CaCdO2 in P4/mmm, No. 123 by HSE06 (remark: doubtful: it includes the strain energy of another functional's geometry) => alloy formation enthalpy from the Fm-3m parent compounds CaO and CdO -18.1 meV per atom